## Au-Ag compound Au8Ag, (110)-oriented slab, about 12 Å thick ({100} on the underlying cubic axes)
HSE06 hybrid DFT results
work function φ: 4.9 eV

## NiZnAs (nickel zinc arsenide) [P4/nmm, No. 129], (001) surface, 22.1 Å film
OFR2 results
N(E) within ~0.2 eV of E_F: 0.522 states/eV per atom

## Cs2PdHgCl6 (cesium palladium mercury chloride) [I4/mmm, No. 139], (100) surface, 3.7 Å film
HSE06 hybrid DFT results
avg. NN distance r_NN: 2.512 Å
film thickness measured between the outermost atomic centers: 3.274 Å
shortest interatomic distance d_min: 2.260 Å

## niobium monosulfide [P3m1, No. 156], Co atom occupying a Nb lattice site (Co_Nb), 1 in 18
DFT (PBEsol) results
N(E) within ~0.4 eV of E_F: 0.522 states/eV per atom

## Bi2Y3LaAsTe [C2/m, No. 12]
r2SCAN meta-GGA results
formation energy: -1.4 eV atom⁻¹

## La-Au-Al compound La2Au7Al3 [P2/m, No. 10], Ga atom occupying an Al lattice site (Ga_Al) (next to 2 Al and 6 Au), 1 in 6
r2SCAN meta-GGA results
length of lattice vector a: 5.802 Å
b-axis length: 4.487 Å
lattice constant c: 9.321 Å
⟨d⟩ from the doped site to its 8 NNs: 2.797 Å
relative change in mean atomic volume: 0.102 %

## MgY2F8 (magnesium yttrium fluoride) [C2/m, No. 12], (001) surface, 12.9 Å film
HISS results
computed smallest valence-to-conduction band gap at the same k-point: 9.467 eV

## ZrSnO4 (zirconium tin oxide) [C2/c, No. 15], (001) surface, 7.6 Å film
DFT-LDA results
E_vac − E_VBM: 6.9 eV